{"formula": "Hg3Pb4S3Se4", "sg": "R3m, no. 160", "xc": "SevenNet-0 (machine-learned potential)", "remark": "without LO-TO splitting", "ω_max(Γ) [cm^-1]": 195}
{"formula": "Mg4STe3", "sg": "P3m1, no. 156", "xc": "DFT (PBEsol)", "conduction-band effective mass [m₀]": 0.22}
{"formula": "CaIrO3", "sg": "P6322, no. 182", "case": "at 4 GPa", "xc": "DFT (r2SCAN)", "ΔV/V [%]": -3.294}
{"formula": "C2GeSi", "sg": "R3m, no. 160", "xc": "r2SCAN+rVV10", "electronic DOS in a window of about ±0.2 eV centered on the Fermi energy [states/eV per atom]": 0.212}
{"formula": "Rb2SnH5F", "sg": "I4mm, no. 107", "xc": "DFT (PBEsol)", "Voigt–Reuss–Hill shear modulus [GPa]": 6.98, "Hill Young's modulus E_H [GPa]": 18.18, "single-crystal elastic constant C11 [GPa]": 27.26, "single-crystal elastic constant C12 [GPa]": 10.95, "single-crystal elastic constant C13 [GPa]": 9.98}
{"formula": "Sr2AgAuBi2", "sg": "P-4m2", "xc": "hybrid DFT (HSE06)", "bulk elastic modulus [GPa]": 44}
{"formula": "PbMgSeTe", "sg": "Pmn21, no. 31", "xc": "PET-OMat-S (machine-learned potential)", "ΔE_f [eV per atom]": -0.75}
{"formula": "Mg6TiO8", "sg": "Fm-3m, no. 225", "xc": "hybrid DFT (HSE06)", "remark": "doubtful", "conduction-band effective mass [m₀]": 2.78}
{"formula": "LaNbS4", "sg": "I41/a", "case": "on the lattice of LaVS4", "xc": "hybrid DFT (HSE06)", "calculated band gap [eV]": 2.00}
{"formula": "TaTi2O6", "sg": "P-31m, no. 162", "case": "P-31m order with 33% unlike pairs", "xc": "MACE-MPA-0 (machine-learned potential)", "volume per atom [Å³/atom]": 11.2}
{"formula": "In3AlGa2N3Sb3", "sg": "P31m", "xc": "PET-MAD-S 1.6 (machine-learned potential)", "Voigt–Reuss–Hill shear modulus [GPa]": 31.06, "Hill Young's modulus E_H [GPa]": 81.22, "single-crystal elastic constant C11 [GPa]": 106.3, "single-crystal elastic constant C12 [GPa]": 49.05, "single-crystal elastic constant C13 [GPa]": 46.28, "single-crystal elastic constant C33 [GPa]": 141.0}
{"formula": "Ti2AuAl", "sg": "I4/mmm, no. 139", "case": "on the lattice of Hf2AuAl", "xc": "hybrid DFT (HSE06)", "electronic DOS in a window of about ±0.2 eV centered on the Fermi energy [states/eV per atom]": 0.476, "spin polarization P close to the Fermi level [%]": 15.13, "largest on-site spin moment [Bohr magnetons]": 0.833}